Computed values

Compound	System	Functional	Remark	Result
pristine GaN(101̄0)	F atom (bonded to W; F-W 1.95 Å; one of 2 alike) of intact adsorbed WF6, 1.01 nm⁻² coverage	HSE06 ΔSCF on r²SCAN+rVV10 geometries	its lab check passed, but had no case like this; partly dissociated, with a bond stretched by over 18%; less sure, as electrons probably drifted into a level that the hole pulls down	F 1s BE (vs. E_vac of the adsorbate-free surface, one-point calibration to experiment) 689.77 eV
pristine AlN(101̄0)	F atom (bonded to C; F-C 1.33 Å) of intact adsorbed octafluorocyclobutane, 1.08 nm⁻² coverage	PBEsol ΔSCF on r²SCAN+rVV10 geometries	its lab check passed, but had no case like this; less sure, as electrons probably drifted into a level that the hole pulls down	F 1s BE (vs. E_vac of the adsorbate-free surface, one-point calibration to experiment) 694.11 eV
HfO₂ on InGaZn₄O₇ (both amorphous)	added F atom (bonded to 2 Zn at 2.07 to 2.10 Å and 1 In at 2.10 Å; 2.5 Å into the amorphous InGaZn4O7 from the interface) at an O vacancy with added 2 F (charge 0; 1.3 Å into the amorphous InGaZn4O7 from the interface) in a stack	r²SCAN ΔSCF on HSE06 geometries	atoms' shifts narrowly missed their lab check; one small model of the interface	F 1s peak position (binding energy, amorphous InGaZn₄O₇ VBM at zero, calibrated to one experimental peak) 683.39 eV
bare β-Si3N4(0001)	F atom (in CF2; bonded to C; one of 2 alike) of reacted CF4 (split into CF2 (on N) and 2 × F (on Si)), coverage 0.67 per nm²	PBEsol ΔSCF on r²SCAN+rVV10 geometries	its lab check passed, but had no case like this; the surface is metastable, as it has a lower form; other products may be lower	F 1s BE (vs. E_vac of the adsorbate-free surface, one-point calibration to experiment) 693.57 eV